Computed values

compound & symmetry & system & functional & remark & result \\
\hline
IrPt$_2$Al$_3$ & Fmmm & germanium-on-aluminum substitution (next to 4 Al, 2 Ir and 6 Pt), sublattice concentration 1/12 & OFR2 & - & density of states within about 0.4 eV of the Fermi energy 0.253 states/eV per atom \\
Hf$_2$Zr$_2$Co$_2$In$_5$ & P2/m & neutral cobalt on the zirconium site, supercell size: 33 atoms & GGA-PBEsol & - & density of states within about 0.4 eV of the Fermi energy 0.610 states/eV per atom; degree of spin polarisation around E$_F$ -6.54 %; total magnetic moment per cell 1.503 Bohr magnetons; largest single-site spin moment (m$_{max}$) 1.403 Bohr magnetons \\
Ti$_6$N$_5$ & C2/m & neutral nitrogen vacancy (site 2 of 3), supercell size: 33 atoms & HSE & - & density of states within about 0.4 eV of the Fermi energy 0.350 states/eV per atom \\
YAg$_7$Al$_5$ & C2 & - & TM & - & density of states within about 0.4 eV of the Fermi energy 0.297 states/eV per atom \\
Ba$_3$BiO & Pm$\bar{3}$m & - & r²SCAN & doubtful & density of states within about 0.4 eV of the Fermi energy 0.599 states/eV per atom \\
Y$_{10}$CdAg & I4/mmm & - & vdW-DF3-opt1 & - & density of states within about 0.4 eV of the Fermi energy 1.395 states/eV per atom \\
YAuBi$_2$ & C2/m & neutral gold vacancy, supercell size: 32 atoms & r²SCAN & - & density of states within about 0.4 eV of the Fermi energy 0.414 states/eV per atom \\
VRh$_2$Ga & P4/mmm & neutral gallium on the rhodium site, supercell size: 32 atoms & HSE & - & density of states within about 0.4 eV of the Fermi energy 0.370 states/eV per atom \\
L12 NbRu$_3$ & Pm$\bar{3}$m & - & r²SCAN & - & density of states within about 0.4 eV of the Fermi energy 1.033 states/eV per atom \\
filled skutterudite LaRu$_4$As$_{12}$ & Im$\bar{3}$ & tin-on-arsenic substitution, sublattice concentration 1/24 & HISS & - & density of states within about 0.4 eV of the Fermi energy 0.243 states/eV per atom \\
HfVPd₃Te₁₀ & P1 & neutral vacant tellurium site (Va_Te) (site 7 of 10), 30 atoms per supercell & GGA-PBEsol & - & density of states within about 0.4 eV of the Fermi energy 0.487 states/eV per atom; degree of spin polarisation around E$_F$ 14.39 %; total magnetic moment per cell 2.443 Bohr magnetons; largest single-site spin moment (m$_{max}$) 1.425 Bohr magnetons \\
MoPt$_2$SiGe$_2$ & Pmc2$_1$ & neutral carbon interstitial, supercell size: 24 atoms & optB88-vdW & - & density of states within about 0.4 eV of the Fermi energy 0.290 states/eV per atom \\